Cu₁₃Pt₂ in P1̄ by PBEsol => mean density of states in a window of roughly ±0.4 eV centred on EF 0.334 states/eV per atom, isotropic shear modulus μ (Hill approximation) 57.23 GPa, E_VRH 155.5 GPa, isotropic Poisson ratio (VRH) 0.358, longitudinal wave velocity of the polycrystalline aggregate 4.788 km s⁻¹, polycrystalline shear wave velocity 2.249 km s⁻¹
Ni₂RuSc₅ in I4/mcm by vdW-DF3-opt1 => mean density of states in a window of roughly ±0.4 eV centred on EF 0.947 states/eV per atom
Pt2Ag7 in P-62m by vdW-DF3-opt1 => mean density of states in a window of roughly ±0.4 eV centred on EF 0.379 states/eV per atom
Ni₃Co₅Si₄ in Pm, neutral Va_Ni defect (site 2 of 3), supercell of 24 atoms by HISS => mean density of states in a window of roughly ±0.4 eV centred on EF 0.283 states/eV per atom
ZnNiIrTa in I4̄m2 by PBEsol => mean density of states in a window of roughly ±0.4 eV centred on EF 0.531 states/eV per atom
Ag₆La₂Ca in P6/mmm, neutral Agᵢ defect, supercell of 27 atoms by r²SCAN => mean density of states in a window of roughly ±0.4 eV centred on EF 0.629 states/eV per atom
Nb₄BSi in P4/mcc by optB88-vdW => mean density of states in a window of roughly ±0.4 eV centred on EF 0.517 states/eV per atom
Cu₅Co₃ in Fmmm by r²SCAN => mean density of states in a window of roughly ±0.4 eV centred on EF 0.616 states/eV per atom, electron spin polarization in an energy window around EF -55.67 %, maximum spin magnetic moment on a single atom 1.904 μB
In₃Ti₄Hf₂ in C2/m, neutral Oᵢ defect, supercell of 27 atoms by PBEsol => mean density of states in a window of roughly ±0.4 eV centred on EF 0.932 states/eV per atom
B11 AgTi in P4/nmm, Ni_Ag defect, dopant: Ni, 6.25% by r²SCAN+SOC => mean density of states in a window of roughly ±0.4 eV centred on EF 0.502 states/eV per atom
Zn₆Fe in Fm3̄m by OFR2 => mean density of states in a window of roughly ±0.4 eV centred on EF 0.294 states/eV per atom, electron spin polarization in an energy window around EF 22.16 %, maximum spin magnetic moment on a single atom 1.533 μB
ScAuGa in P-6m2, neutral Sc vacancy (site 1 of 2), 36-atom cell by r²SCAN (remark: doubtful) => mean density of states in a window of roughly ±0.4 eV centred on EF 0.424 states/eV per atom
Cu₂NiPt in I4/mmm, neutral Ni_Cu defect, supercell of 32 atoms by r²SCAN (remark: doubtful: the cells may be in different spin or electronic states, so their differences needn't come from the stated change) => mean density of states in a window of roughly ±0.4 eV centred on EF 0.895 states/eV per atom
Sn₃Au₃K in Pmmn by PBEsol => mean density of states in a window of roughly ±0.4 eV centred on EF 0.339 states/eV per atom
In₄N₂PAs in P3m1 by r²SCAN+SOC => mean density of states in a window of roughly ±0.4 eV centred on EF 0.083 states/eV per atom
Ni2MnIn in Fm-3m, neutral In-on-Mn antisite, 32-atom cell by PBEsol => mean density of states in a window of roughly ±0.4 eV centred on EF 0.660 states/eV per atom, electron spin polarization in an energy window around EF -26.49 %, M_tot per cell 28.64 μB, maximum spin magnetic moment on a single atom 3.476 μB
GaIn₄Te₃Se₂ in Cm, neutral Va_Te defect (site 2 of 3), supercell of 30 atoms by mBEEF => mean density of states in a window of roughly ±0.4 eV centred on EF 0.334 states/eV per atom
1T-platinum diselenide, Sc_Pt defect, 1/9 substitution by HISS => mean density of states in a window of roughly ±0.4 eV centred on EF 0.127 states/eV per atom
TiZrHfTe₆ in P3m1, Bi_Hf defect, 1/4 substitution by r²SCAN+SOC => mean density of states in a window of roughly ±0.4 eV centred on EF 0.364 states/eV per atom
Ni₄Re in I4/m by HISS+SOC => mean density of states in a window of roughly ±0.4 eV centred on EF 0.385 states/eV per atom
AlAgZr₂ in P4/mmm, neutral Zr_Ag defect, supercell of 32 atoms by HSEsol => mean density of states in a window of roughly ±0.4 eV centred on EF 0.624 states/eV per atom
Fe₃YBa₂O₈ in P4/mmm by PBEsol (remark: not the ground state) => mean density of states in a window of roughly ±0.4 eV centred on EF 0.399 states/eV per atom, electron spin polarization in an energy window around EF -54.11 %, maximum spin magnetic moment on a single atom 3.110 μB [experiment: ordered moment = 3.8 μB (for Fe, 10 K, neutron diffraction)]
B20 AlPd by PBEsol+D3(BJ) => mean density of states in a window of roughly ±0.4 eV centred on EF 0.258 states/eV per atom
NiCoAs in F4̄3m, Mn_Co defect, 1/8 substitution by HSE12 => mean density of states in a window of roughly ±0.4 eV centred on EF 0.169 states/eV per atom